When Ga on Al's site next to Mg on Al's site in α-Al2O3 [R-3c] (charge +2, spin 3/2, about C1 symmetry, nucleus: Al with 6 O at 1.83 to 2.00 Å, 2.0 Å from the atom with the most spin) is calculated with r²SCAN on HSE06 geometries, the quadrupole coupling eQVzz/h of ²⁷Al is 5.41 MHz and the net spin on the atom (in its Voronoi cell) is -0.017 electrons.
When a complex of Al-site Hf and an Al monovacancy (HfAl–VAl) in wurtzite AlN (charge +1, spin 3/2, about Cs symmetry, nucleus: Al with 4 N at 1.87 to 1.89 Å, 1.89 Å from the atom with the most spin, mean of 2 alike) is calculated with r²SCAN on HSE06 geometries (remark: the ground state is unsure), the quadrupole coupling eQVzz/h of ²⁷Al is 3.78 MHz and the net spin on the atom (in its Voronoi cell) is 0.001 electrons.